{"compound": "orthorhombic K2PtS2", "space_group": "Cmc2_1", "method": "DFT (PBEsol)", "calculated band-gap energy [eV]": 1.23}
{"compound": "trigonal IrRh5Ni3", "space_group": "P31m", "method": "DFT (PBEsol)", "Debye temperature ΘD from the average sound velocity [K]": 482.6}
{"compound": "ZrSn3O8", "space_group": "Pmmm", "method": "TM", "remark": "doubtful: it includes the strain energy of another functional's geometry", "heat of formation [eV atom⁻¹]": -2.26}
{"compound": "hexagonal CsCdP", "space_group": "P6_3/mmc", "method": "r²SCAN+rVV10+SOC", "heat of formation [eV atom⁻¹]": -0.46}
{"compound": "B2 NiMn", "space_group": "Pm-3m", "system": "+0.8% [110] uniaxial strain", "method": "MEAM (force field)", "ΔE vs. the undeformed cell [meV atom⁻¹]": -2.033, "uniaxial stress (tension positive) [GPa]": -3.087}
{"compound": "monoclinic K4H2ClBr", "space_group": "P2/m", "system": "external pressure of 8 GPa", "method": "r²SCAN+D3(BJ)", "volume per atom [Å^3/atom]": 20.7}
{"compound": "AgIn2Sn", "space_group": "Cm", "method": "DFT-LDA", "remark": "doubtful", "electronic density of states near the Fermi level (within about 0.2 eV) [states/eV per atom]": 0.424}
{"compound": "trigonal ordered Ge0.125Si0.875", "space_group": "P3m1", "system": "biaxial ε∥ = -1%, (10-10) plane", "method": "Tersoff (force field)", "volume per atom [Å^3/atom]": 20.1}